First-principles data

With r²SCAN+rVV10, we obtain for ScPaBr6 in C2/m a [101]-direction electron mass of 0.39 m₀ and a [10−1]-direction electron mass of 9.1 m₀.
Calculations on YIn2AlS6 in C2/c, no. 15 with r²SCAN+rVV10 yield an effective mass of electrons along the crystallographic b axis of 0.64 m₀, an electron effective mass at 18° from the a axis of 0.68 m₀ and a conduction-band effective mass at 18° from the normal to the (001) plane of 1.4 m₀.
Calculations on SnVO4 in Cmmm, no. 65 with r²SCAN+U yield an electron effective mass along [100] of 1.3 m₀, a c-axis electron effective mass of 3.4 m₀ and an effective mass of electrons along the crystallographic b axis of 16 m₀.
Calculations on RbMn2Cl5 in Cmcm with r²SCAN+U+rVV10 yield an effective mass of electrons along the crystallographic b axis of 5.1 m₀ and an electron effective mass along [100] of 5.4 m₀.
Calculations on SrScInBr6 in P-31c, no. 163 with r²SCAN+rVV10 yield an in-plane (ab) electron effective mass of 2.9 m₀ and a c-axis electron effective mass of 2.1 m₀.
Calculations on Ac2TeSF2 in P-3m1, no. 164 with DFT-r2SCAN yield an in-plane (ab) electron effective mass of 0.39 m₀ and a c-axis electron effective mass of 0.38 m₀.
Calculations on CsCdPuSe3 in Cmcm, no. 63 with r²SCAN+rVV10 yield a c-axis electron effective mass of 1.9 m₀ and an electron effective mass along [100] of 5.7 m₀.
Calculations on Ba2EuNbO6 in C2/c, no. 15 with DFT-r2SCAN yield an electron effective mass at 7° from [101] of 8.1 m₀, an effective mass of electrons along the crystallographic b axis of 8.8 m₀ and an electron effective mass at 6° from [10−1] of 11 m₀.
With DFT-r2SCAN, we obtain for NaBaZrF7 in Pnma an effective mass of electrons along the crystallographic b axis of 6.3 m₀.
Calculations on CoFe2(PO4)3 in R-3c, no. 167 with r²SCAN+U yield an in-plane (ab) electron effective mass of 24 m₀ and a c-axis electron effective mass of 9.3 m₀.
Calculations on Na2AgCeCl8 in P-1, no. 2 with r²SCAN+rVV10 yield a me* at 11° from the (010) plane normal of 24 m₀.
Calculations on ZrBr3 in P63/mcm with r²SCAN+rVV10 yield an in-plane (ab) electron effective mass of 1.3 m₀ and a c-axis electron effective mass of 2.7 m₀.